DFT (r2SCAN) predicts that a (0001)-oriented Al3CoO6 surface in R-3 (no spin) has a surface energy σ of 2.45 J m-2. DFT (r2SCAN) predicts that a (21-30)-oriented Au3Mg surface in P6_3/mmc has a surface energy σ of 1.01 J m-2. DFT (r2SCAN) gives a (110) slab of Li2HfO3 (lithium hafnate) in C2/c a surface energy σ of 1.04 J m-2. r2SCAN+rVV10 gives a (001)-oriented BaPt2Sr surface in Pmmn a surface energy σ of 0.48 J m-2. DFT (r2SCAN) predicts that a (20-1)-oriented Ba2Pd2Sn surface in C2/c has a surface energy σ of 0.61 J m-2. r2SCAN+rVV10 gives a (001)-oriented BaBe3KP3 surface in P4/nmm a surface energy σ of 0.13 J m-2. DFT (r2SCAN) gives a (101)-oriented CaRhSi surface in Pnma a surface energy σ of 0.79 J m-2. DFT (r2SCAN) predicts that a (0001)-oriented Cs2Pb5Pt3 surface in P6/mmm has a surface energy σ of 0.03 J m-2. r2SCAN+rVV10 gives a (331)-oriented AsBaK surface in F-43m (remark: may be polar) a surface energy σ of 0.46 J m-2. r2SCAN+rVV10 gives a (100)-oriented La7Te8 surface in Fm-3m a surface energy σ of 0.56 J m-2. r2SCAN+rVV10 gives a (001)-oriented S3SnZr surface in Pnma a surface energy σ of 0.22 J m-2. r2SCAN+rVV10 predicts that a (110)-oriented AuSbY surface in F-43m has a surface energy σ of 0.61 J m-2. DFT (PBE) gives the (10-10) surface of BaPt in P-6m2 (remark: may be polar) a surface energy σ of 0.30 J m-2. DFT (r2SCAN) predicts that a (130)-oriented BeHf surface in Cmcm has a surface energy σ of 2.07 J m-2. DFT (r2SCAN) gives a (101)-oriented BaBeHo2O5 surface in P4/mbm a surface energy σ of 0.81 J m-2. DFT (PBE) predicts that a (110)-oriented Ga2Th3 surface in P4/mbm has a surface energy σ of 1.27 J m-2. r2SCAN+rVV10 predicts that a (010)-oriented AlNaS5Zn3 surface in Cmc2_1 has a surface energy σ of 0.35 J m-2. r2SCAN+rVV10 gives a (110)-oriented PtSiTh surface in I4_1md a surface energy σ of 1.73 J m-2. DFT (r2SCAN) gives the (101) surface of CaPtGe in Pnma a surface energy σ of 0.79 J m-2. r2SCAN+rVV10 gives a (10-11)-oriented Ba2BrCuO2 surface in R-3m a surface energy σ of 0.66 J m-2. r2SCAN+rVV10 predicts that a (110)-oriented marcasite iron disulfide surface in Pnnm (no spin) (remark: may be polar) has a surface energy σ of 1.73 J m-2. DFT (PBE) gives a (111)-oriented Ac2AgAu surface in Fm-3m a surface energy σ of 0.72 J m-2. r2SCAN+rVV10 predicts that a (001)-oriented CaGe2Pt2 surface in P4/nmm has a surface energy σ of 1.37 J m-2. DFT (r2SCAN) predicts that the (100) surface of Ba2CuNiN2 in P21/m has a surface energy σ of 0.49 J m-2.